DFT results

formula & system & method & remark & Ru 3d5/2 core-level shift with respect to the substrate line [eV] \\
\hline
bare RuAl(110) & surface Ru atom (bonded to 6 Al and 4 Ru, and to N of the adsorbate; 0.2 Å above the adsorbate-free surface's top heavy atom; one of 2 alike) beside intact adsorbed Zr(NMe2)4, coverage 1.00 per nm² & PBEsol ΔSCF on r²SCAN+rVV10 geometries & its lab check passed, but had no case like this & 0.30 \\